Simulation summary

1. thermal ALD of molybdenum on Mo(110) with Mo(C₆H₆)₂ as the precursor, followed by HI and then H₂, doses: 10 Pa for 2 s then 100 Pa for 10 s then 100 Pa for 10 s, with 5 s purges: a mean-field microkinetic model on optB88-vdW//rev-vdW-DF2 (worse than guessing on published processes) (remark: this model missed its lab check; the model has no sink for the precursor's carbon, so any that stays limits growth; self-limited growth, with solid Mo2C favoured) net GPC (Mo, 100 °C) 27 atoms/nm²